Calculations on selenium replacing chlorine (site 1 of 2) in CuGaCl2I2 (space group P1) (1 in 12) with DD-r2SCANH yield a calculated energy of the lowest unoccupied state relative to the highest occupied state of 2.810 eV, a net spin magnetisation per cell of 1 μ_B and a largest atomic spin magnetic moment of 0.441 μ_B.
With LDA, we obtain for Ga2Al2BAs5 (space group R3m) a calculated energy of the lowest unoccupied state relative to the highest occupied state of 0.179 eV.
Calculations on In5Ga2AsSb6 (space group Cm) with PBEsol yield a calculated energy of the lowest unoccupied state relative to the highest occupied state of 0.000 eV.
With SOGGA, we obtain for a neutral oxygen vacancy in ZnBi2O6 (space group P-31m) (27-atom cell) a calculated energy of the lowest unoccupied state relative to the highest occupied state of 0.134 eV.
With DD-RSH-CAM, we obtain for a neutral F vacancy in NaSnGaF6 (space group P312) (27-atom cell) a calculated energy of the lowest unoccupied state relative to the highest occupied state of 3.695 eV, a net spin magnetisation per cell of 1 μ_B and a largest atomic spin magnetic moment of 0.175 μ_B.
Calculations on bismuth replacing tellurium in CdHg3SeTe3 (space group R3m) (1 in 12) with HSE06 (remark: doubtful) yield a calculated energy of the lowest unoccupied state relative to the highest occupied state of 0.000 eV.
Calculations on potassium replacing rubidium in vacancy-ordered double perovskite Rb2PdI6 (1 in 8) with TM yield a calculated energy of the lowest unoccupied state relative to the highest occupied state of 0.032 eV.
Calculations on a neutral Si vacancy (site 1 of 3) in Ti4Pt4GeSi3 (space group R3m) (36-atom cell) with r2SCAN yield a calculated energy of the lowest unoccupied state relative to the highest occupied state of 0.000 eV.
Calculations on a neutral native iridium interstitial in Sr3NiIrO6 (space group R-3c) (44-atom cell) with LDA yield a calculated energy of the lowest unoccupied state relative to the highest occupied state of 0.000 eV.
With r2SCAN, we obtain for In6GaAs3Sb4 (space group P1) a calculated energy of the lowest unoccupied state relative to the highest occupied state of 0.000 eV.
Calculations on germanium replacing nitrogen (site 1 of 4) in Sc6AlN7 (space group R-3m) (4.76% Ge) with PBE0 (remark: doubtful: the moment doesn't fit the electron count, so bands are partly filled on this k-mesh) yield a calculated energy of the lowest unoccupied state relative to the highest occupied state of 0.000 eV, a net spin magnetisation per cell of 0.555 μ_B and a largest atomic spin magnetic moment of 0.181 μ_B.
Calculations on indium replacing zirconium in K2SnZrSe4 (space group P2/m) (1 in 4) with PBEsol yield a calculated energy of the lowest unoccupied state relative to the highest occupied state of 0.000 eV.